{"compound": "a-Ga₂O₃", "system": "Ga atom (with a share of the trapped electrons; neighbours O at 1.89, 1.92 and 2.08 Å; nearest metal Ga at 2.54 Å; 1.28 Å from the defect) at an O vacancy with one H 2.9 Å away (charge -1; as H on metal; the missing O was bonded to 3 Ga; the metals nearest to the vacant site are Ga at 1.3 Å, Ga at 1.6 Å, Ga at 2.6 Å, Ga at 3.5 Å and Ga at 3.5 Å)", "method": "LAK on r2SCAN geometries", "remark": "such values missed their lab check; a learned potential made the glass; metals trap two of the electrons", "quadrupole interaction constant C_Q of the ⁷¹Ga nucleus [MHz]": -34.7, "electric-field-gradient (EFG) asymmetry η": 0.73}
{"compound": "amorphous In-Ga oxide (In:Ga = 1:2)", "system": "Ga atom (bonded to 4 O; 2.79 Å from the defect) at an O vacancy holding two H (charge +2; as one H on metal and a hydroxyl; the missing O was bonded to 3 Ga; nearest metals Ga at 2.0 Å, Ga at 2.1 Å, Ga at 2.3 Å, Ga at 2.8 Å and Ga at 3.1 Å)", "method": "r2SCAN", "remark": "such values missed their lab check; a learned potential made the glass; the sign means little, as η is near 1", "quadrupole interaction constant C_Q of the ⁷¹Ga nucleus [MHz]": 21.0, "electric-field-gradient (EFG) asymmetry η": 0.94}
{"compound": "amorphous indium gallium oxide with an atomic In:Ga ratio of 1:5", "system": "Ga atom (with a share of the trapped electrons; neighbours O at 1.90, 1.90 and 1.94 Å; nearest metal Ga at 2.65 Å; 1.55 Å from the defect) at an O vacancy (charge 0; the missing O was bonded to 3 Ga; nearest metals Ga at 1.5 Å, Ga at 1.6 Å, Ga at 2.1 Å, Ga at 3.3 Å and Ga at 3.4 Å)", "method": "LAK on r2SCAN geometries", "remark": "such values missed their lab check; a learned potential made the glass; the sign means little, as η is near 1", "quadrupole interaction constant C_Q of the ⁷¹Ga nucleus [MHz]": -18.9, "electric-field-gradient (EFG) asymmetry η": 0.90}
{"compound": "amorphous indium gallium oxide with an atomic In:Ga ratio of 2:1", "system": "Ga atom (bonded to 4 O; 1.99 Å from the defect) at an O vacancy (charge +2; the missing O was bonded to 2 In and 1 Ga; nearest metals Ga at 2.0 Å, In at 2.3 Å, In at 2.6 Å, Ga at 2.9 Å and Ga at 3.7 Å)", "method": "HSE06 on r2SCAN geometries", "remark": "such values missed their lab check; a learned potential made the glass", "quadrupole interaction constant C_Q of the ⁷¹Ga nucleus [MHz]": -14.1}
{"compound": "amorphous In-Ga oxide (In:Ga = 1:1)", "system": "Ga atom (bonded to 5 O at 1.86 to 2.05 Å), defect-free, quenched sample 5", "method": "LAK on r2SCAN geometries", "remark": "such values missed their lab check; a learned potential made the glass", "quadrupole interaction constant C_Q of the ⁷¹Ga nucleus [MHz]": -14.4}
{"compound": "amorphous In-Ga oxide (In:Ga = 3:1)", "system": "Ga atom (neighbours O at 1.83, 1.87 and 1.96 Å; H at 1.53 Å; nearest metal In at 3.04 Å; 1.53 Å from the defect) at an O vacancy holding two H (charge 0; as two H on metals; the missing O was bonded to 2 In and 2 Ga; nearest metals Ga at 1.8 Å, In at 2.3 Å, Ga at 2.5 Å, In at 2.6 Å and Ga at 3.5 Å)", "method": "r2SCAN", "remark": "such values missed their lab check; a learned potential made the glass; the sign means little, as η is near 1", "quadrupole interaction constant C_Q of the ⁷¹Ga nucleus [MHz]": 25.2, "electric-field-gradient (EFG) asymmetry η": 0.97}
{"compound": "amorphous Ga-Zn oxide (Ga:Zn = 5:1)", "system": "Ga atom (bonded to 5 O; 2.84 Å from the defect) at interstitial H (charge +1; as a hydroxyl; nearest metals Ga at 2.4 Å, Ga at 2.4 Å, Ga at 2.8 Å, Ga at 3.0 Å and Ga at 3.1 Å)", "method": "r2SCAN", "remark": "such values missed their lab check; a learned potential made the glass", "quadrupole interaction constant C_Q of the ⁷¹Ga nucleus [MHz]": 21.2, "electric-field-gradient (EFG) asymmetry η": 0.13}
{"compound": "amorphous In-Ga-Zn oxide (In:Ga:Zn = 1:3:2)", "system": "Ga atom (bonded to 5 O at 1.89 to 1.98 Å), defect-free, quenched sample 6", "method": "r2SCAN with semicore states", "remark": "such values missed their lab check; a learned potential made the glass", "quadrupole interaction constant C_Q of the ⁷¹Ga nucleus [MHz]": 15.7}